crystal; symmetry; case; functional; avg. transverse strain εT [%]
RhAuPb4; I422; -0.8% uniaxial strain along [110]; GGA-PBEsol; 0.296
NbVN2; P3m1; -1% uniaxial strain along [1-100]; GGA-PBE; 0.392